Calculated properties

We ran r²SCAN+rVV10 on MnNa6Te4 (space group P6_3mc, hexagonal) and found that its energy of formation is -1.0 eV/atom.